First-principles data

We ran LAK + Boltzmann transport with a constant mean free path on Al2 Pd1 in #225 (r2SCAN structure) (remark: the same calculation in r2SCAN missed its lab check) and found that its ordinary Hall coefficient R0 in the weak-field limit at 295 K (negative for electron-like carriers) is 0.542 ×10⁻¹⁰ m³/C.

We ran r2SCAN + spin-orbit coupling + Boltzmann transport with a constant mean free path on Be5 Pd1 in #216 (r2SCAN structure) (remark: the same calculation in r2SCAN missed its lab check) and found that its ordinary Hall coefficient R0 in the weak-field limit at 295 K (negative for electron-like carriers) is 7.54 ×10⁻¹⁰ m³/C.

When C15 TaV2 in Fd-3m (r2SCAN structure) is calculated with HSE06 + Boltzmann transport with a constant mean free path (remark: the same calculation in r2SCAN missed its lab check), the ordinary Hall coefficient R0 in the weak-field limit at 295 K (negative for electron-like carriers) is 3.85 ×10⁻¹⁰ m³/C.

We ran HSE06 + Boltzmann transport with a constant mean free path on Ga4 Pt13 Y6 in #229 (r2SCAN structure) (remark: the same calculation in r2SCAN missed its lab check; the mean Hall coefficient's sign depends on the scattering that is assumed) and found that its ordinary Hall coefficient R0 in the weak-field limit at 295 K (negative for electron-like carriers) is -1.98 ×10⁻¹⁰ m³/C.

We ran HSE06 + Boltzmann transport with a constant relaxation time on C15 CaPt2 in #227 (r2SCAN structure) (remark: the same calculation in r2SCAN missed its lab check on Hall coefficients for a constant mean free path; the mean Hall coefficient's sign depends on the scattering that is assumed) and found that its ordinary Hall coefficient R0 in the weak-field limit at 295 K (negative for electron-like carriers) is 1.51 ×10⁻¹⁰ m³/C.

We ran LAK + Boltzmann transport with a constant relaxation time on Hg1 Pd1 in #198 (r2SCAN structure) (remark: the same calculation in r2SCAN missed its lab check on Hall coefficients for a constant mean free path) and found that its ordinary Hall coefficient R0 in the weak-field limit at 295 K (negative for electron-like carriers) is -0.985 ×10⁻¹⁰ m³/C.

When B2 MgAu in #221 is calculated with RPBE + Boltzmann transport with electron-phonon scattering (remark: the same calculation in r2SCAN missed its lab check on Hall coefficients for a constant mean free path), the ordinary Hall coefficient R0 in the weak-field limit at 295 K (negative for electron-like carriers) is -0.658 ×10⁻¹⁰ m³/C and the phonon-limited μH(295 K) is 11 cm² V⁻¹ s⁻¹.

When Ca2 Mg1 Pd2 in #71 (r2SCAN structure, axes a < b < c) is calculated with r2SCAN + spin-orbit coupling + Boltzmann transport with a constant mean free path (remark: the same calculation in r2SCAN missed its lab check; the mean Hall coefficient's sign depends on the scattering that is assumed), the ordinary low-field Hall coefficient RH for B ∥ a at 295 K (negative for electrons) is 0.834 ×10⁻¹⁰ m³/C, the ordinary low-field Hall coefficient RH for B ∥ b at 295 K (negative for electrons) is 0.772 ×10⁻¹⁰ m³/C, the ordinary Hall coefficient R0 in the low-field limit (T = 295 K, H ∥ c, negative for electrons) is 0.075 ×10⁻¹⁰ m³/C and the directional mean of the ordinary Hall coefficient for ωcτ ≪ 1 at 295 K (RH < 0 for electrons) is 0.560 ×10⁻¹⁰ m³/C.

When Al1 Hf2 in #140 (r2SCAN structure) is calculated with PBEsol + Boltzmann transport with a constant mean free path (remark: the same calculation in r2SCAN missed its lab check; so anisotropic that a polycrystal's value can lie far from the mean), the ordinary low-field Hall coefficient RH for B ∥ a at 295 K (negative for electrons) is 0.521 ×10⁻¹⁰ m³/C, the ordinary Hall coefficient R0 in the low-field limit (T = 295 K, H ∥ c, negative for electrons) is 5.66 ×10⁻¹⁰ m³/C and the directional mean of the ordinary Hall coefficient for ωcτ ≪ 1 at 295 K (RH < 0 for electrons) is 2.23 ×10⁻¹⁰ m³/C.

We ran LAK + Boltzmann transport with a constant relaxation time on Cu5 Sn2 Te7 in #5 (r2SCAN structure, axes b < c < a) (remark: the same calculation in r2SCAN missed its lab check on Hall coefficients for a constant mean free path; without dispersion, so weakly bound layers or chains may lie too far apart) and found that its directional mean of the ordinary Hall coefficient for ωcτ ≪ 1 at 295 K (RH < 0 for electrons) is 17.1 ×10⁻¹⁰ m³/C.

We ran r2SCAN + Boltzmann transport with a constant relaxation time on P1 Pd5 Sn1 in #123 (r2SCAN structure) (remark: this method missed its lab check on Hall coefficients for a constant mean free path; the mean Hall coefficient's sign depends on the scattering that is assumed) and found that its ordinary low-field Hall coefficient RH for B ∥ a at 295 K (negative for electrons) is 1.92 ×10⁻¹⁰ m³/C, its ordinary Hall coefficient R0 in the low-field limit (T = 295 K, H ∥ c, negative for electrons) is -1.02 ×10⁻¹⁰ m³/C and its directional mean of the ordinary Hall coefficient for ωcτ ≪ 1 at 295 K (RH < 0 for electrons) is 0.936 ×10⁻¹⁰ m³/C.

When RhHg2 in P4/mmm (r2SCAN structure) is calculated with r2SCAN + Boltzmann transport with a constant mean free path (remark: this method missed its lab check; a component's sign depends on the scattering that is assumed), the ordinary low-field Hall coefficient RH for B ∥ a at 295 K (negative for electrons) is -2.77 ×10⁻¹⁰ m³/C, the ordinary Hall coefficient R0 in the low-field limit (T = 295 K, H ∥ c, negative for electrons) is 0.559 ×10⁻¹⁰ m³/C and the directional mean of the ordinary Hall coefficient for ωcτ ≪ 1 at 295 K (RH < 0 for electrons) is -1.66 ×10⁻¹⁰ m³/C.

When Ni3 Sn2 in #62 (r2SCAN structure, axes b < a < c) is calculated with HSE06 + Boltzmann transport with a constant relaxation time (remark: the same calculation in r2SCAN missed its lab check on Hall coefficients for a constant mean free path), the ordinary low-field Hall coefficient RH for B ∥ a at 295 K (negative for electrons) is 0.939 ×10⁻¹⁰ m³/C, the ordinary low-field Hall coefficient RH for B ∥ b at 295 K (negative for electrons) is 2.05 ×10⁻¹⁰ m³/C, the ordinary Hall coefficient R0 in the low-field limit (T = 295 K, H ∥ c, negative for electrons) is -0.904 ×10⁻¹⁰ m³/C and the directional mean of the ordinary Hall coefficient for ωcτ ≪ 1 at 295 K (RH < 0 for electrons) is 0.695 ×10⁻¹⁰ m³/C.

We ran PBEsol + Boltzmann transport with a constant mean free path on Chevrel-phase Mo3Se4 (r2SCAN structure) (remark: the same calculation in r2SCAN missed its lab check) and found that its ordinary low-field Hall coefficient RH for B ∥ a at 295 K (negative for electrons) is 6.47 ×10⁻¹⁰ m³/C, its ordinary Hall coefficient R0 in the low-field limit (T = 295 K, H ∥ c, negative for electrons) is 10.0 ×10⁻¹⁰ m³/C and its directional mean of the ordinary Hall coefficient for ωcτ ≪ 1 at 295 K (RH < 0 for electrons) is 7.66 ×10⁻¹⁰ m³/C.

We ran PBEsol + Boltzmann transport with electron-phonon scattering on V in Im-3m (remark: the same calculation in r2SCAN missed its lab check on Hall coefficients for a constant mean free path; the mean free path is too short for Boltzmann transport to be reliable) and found that its ordinary Hall coefficient R0 in the weak-field limit at 295 K (negative for electron-like carriers) is 0.661 ×10⁻¹⁰ m³/C and its phonon-limited μH(295 K) is 2.9 cm² V⁻¹ s⁻¹.

We ran r2SCAN + spin-orbit coupling + Boltzmann transport with a constant mean free path on Ba3 Ge16 Ir4 in #139 (r2SCAN structure) (remark: the same calculation in r2SCAN missed its lab check; a component's sign depends on the scattering that is assumed) and found that its ordinary low-field Hall coefficient RH for B ∥ a at 295 K (negative for electrons) is 11.9 ×10⁻¹⁰ m³/C, its ordinary Hall coefficient R0 in the low-field limit (T = 295 K, H ∥ c, negative for electrons) is -0.636 ×10⁻¹⁰ m³/C and its directional mean of the ordinary Hall coefficient for ωcτ ≪ 1 at 295 K (RH < 0 for electrons) is 7.71 ×10⁻¹⁰ m³/C.

When Sb4 Ta5 in #87 (r2SCAN structure) is calculated with r2SCAN + Boltzmann transport with a constant mean free path (remark: this method missed its lab check; a component's sign depends on the scattering that is assumed), the ordinary low-field Hall coefficient RH for B ∥ a at 295 K (negative for electrons) is 0.328 ×10⁻¹⁰ m³/C, the ordinary Hall coefficient R0 in the low-field limit (T = 295 K, H ∥ c, negative for electrons) is -14.6 ×10⁻¹⁰ m³/C and the directional mean of the ordinary Hall coefficient for ωcτ ≪ 1 at 295 K (RH < 0 for electrons) is -4.64 ×10⁻¹⁰ m³/C.

We ran PBEsol + Boltzmann transport with a constant relaxation time on Bi2 Tl1 in #191 (r2SCAN structure) (remark: the same calculation in r2SCAN missed its lab check on Hall coefficients for a constant mean free path; without dispersion, so weakly bound layers or chains may lie too far apart; the lattice has imaginary phonons at 295 K in one or more functionals; a component's sign depends on the scattering that is assumed) and found that its ordinary low-field Hall coefficient RH for B ∥ a at 295 K (negative for electrons) is 0.199 ×10⁻¹⁰ m³/C, its ordinary Hall coefficient R0 in the low-field limit (T = 295 K, H ∥ c, negative for electrons) is -1.84 ×10⁻¹⁰ m³/C and its directional mean of the ordinary Hall coefficient for ωcτ ≪ 1 at 295 K (RH < 0 for electrons) is -0.482 ×10⁻¹⁰ m³/C.

When La1 Pd1 in #63 (r2SCAN structure, axes a < c < b) is calculated with r2SCAN + Boltzmann transport with a constant mean free path (remark: this method missed its lab check), the ordinary low-field Hall coefficient RH for B ∥ a at 295 K (negative for electrons) is -2.00 ×10⁻¹⁰ m³/C, the ordinary low-field Hall coefficient RH for B ∥ b at 295 K (negative for electrons) is 0.332 ×10⁻¹⁰ m³/C, the ordinary Hall coefficient R0 in the low-field limit (T = 295 K, H ∥ c, negative for electrons) is -0.247 ×10⁻¹⁰ m³/C and the directional mean of the ordinary Hall coefficient for ωcτ ≪ 1 at 295 K (RH < 0 for electrons) is -0.639 ×10⁻¹⁰ m³/C.

We ran LAK + Boltzmann transport with a constant mean free path on FeSi-type ReSi (r2SCAN structure) (remark: the same calculation in r2SCAN missed its lab check; the mean Hall coefficient's sign depends on the scattering that is assumed) and found that its ordinary Hall coefficient R0 in the weak-field limit at 295 K (negative for electron-like carriers) is 0.292 ×10⁻¹⁰ m³/C.

We ran LAK + Boltzmann transport with a constant mean free path on La1 Ru1 Si3 in #107 (r2SCAN structure) (remark: the same calculation in r2SCAN missed its lab check) and found that its ordinary low-field Hall coefficient RH for B ∥ a at 295 K (negative for electrons) is 1.31 ×10⁻¹⁰ m³/C, its ordinary Hall coefficient R0 in the low-field limit (T = 295 K, H ∥ c, negative for electrons) is 1.78 ×10⁻¹⁰ m³/C and its directional mean of the ordinary Hall coefficient for ωcτ ≪ 1 at 295 K (RH < 0 for electrons) is 1.47 ×10⁻¹⁰ m³/C.

When Cu2 La1 Mg1 in #194 (r2SCAN structure) is calculated with PBEsol + Boltzmann transport with a constant mean free path (remark: the same calculation in r2SCAN missed its lab check; so anisotropic that a polycrystal's value can lie far from the mean), the ordinary low-field Hall coefficient RH for B ∥ a at 295 K (negative for electrons) is 2.42 ×10⁻¹⁰ m³/C, the ordinary Hall coefficient R0 in the low-field limit (T = 295 K, H ∥ c, negative for electrons) is 0.828 ×10⁻¹⁰ m³/C and the directional mean of the ordinary Hall coefficient for ωcτ ≪ 1 at 295 K (RH < 0 for electrons) is 1.89 ×10⁻¹⁰ m³/C.

When La1 Ni2 Sn2 in #139 (r2SCAN structure) is calculated with PBEsol + Boltzmann transport with a constant mean free path (remark: the same calculation in r2SCAN missed its lab check), the ordinary low-field Hall coefficient RH for B ∥ a at 295 K (negative for electrons) is 2.35 ×10⁻¹⁰ m³/C, the ordinary Hall coefficient R0 in the low-field limit (T = 295 K, H ∥ c, negative for electrons) is -0.019 ×10⁻¹⁰ m³/C and the directional mean of the ordinary Hall coefficient for ωcτ ≪ 1 at 295 K (RH < 0 for electrons) is 1.56 ×10⁻¹⁰ m³/C.

We ran PBEsol + Boltzmann transport with a constant mean free path on Hf5 Ni1 Sb3 in #193 (r2SCAN structure) (remark: the same calculation in r2SCAN missed its lab check; the mean Hall coefficient's sign depends on the scattering that is assumed; so anisotropic that a polycrystal's value can lie far from the mean) and found that its ordinary low-field Hall coefficient RH for B ∥ a at 295 K (negative for electrons) is 3.94 ×10⁻¹⁰ m³/C, its ordinary Hall coefficient R0 in the low-field limit (T = 295 K, H ∥ c, negative for electrons) is -0.925 ×10⁻¹⁰ m³/C and its directional mean of the ordinary Hall coefficient for ωcτ ≪ 1 at 295 K (RH < 0 for electrons) is 2.32 ×10⁻¹⁰ m³/C.